compound, symmetry, case, functional, remark, result
WMoN2, P3m1, under biaxial strain of -0.8% in the (0001) plane, GGA-PBE, -, average DOS within approximately ±0.2 eV of the Fermi level 0.351 states/eV per atom; E_strained − E_unstrained 3.446 meV/atom; average in-plane stress (σ_xx + σ_yy)/2 (tensile > 0) -6.146 GPa
InTaSe4, P2/m, -, SCAN, -, average DOS within approximately ±0.2 eV of the Fermi level 0.166 states/eV per atom
corundum V2O3, R-3c, -, GGA-PBE, doubtful, average DOS within approximately ±0.2 eV of the Fermi level 0.266 states/eV per atom; spin polarisation near the Fermi level 31.31 %
C15 CaPd2, Fd-3m, -, LDA, -, average DOS within approximately ±0.2 eV of the Fermi level 0.590 states/eV per atom